{"formula": "Sc4BiS2", "sg": "P21/m", "case": "As substituting for Bi, 1 in 4", "xc": "r2SCAN", "density of states within about 0.4 eV of the Fermi level [states/eV per atom]": 0.546}
{"formula": "hexagonal dichromium nitride", "case": "Cu-for-Cr substitution, on 1 of 18 sublattice sites", "xc": "PBEsol", "density of states within about 0.4 eV of the Fermi level [states/eV per atom]": 0.997}
{"formula": "TaN", "sg": "P-62m", "xc": "r2SCAN", "density of states within about 0.4 eV of the Fermi level [states/eV per atom]": 0.100}
{"formula": "IrNb3", "sg": "Pm-3n", "case": "As-for-Ir substitution, on 1 of 8 sublattice sites", "xc": "HSE06", "density of states within about 0.4 eV of the Fermi level [states/eV per atom]": 0.501}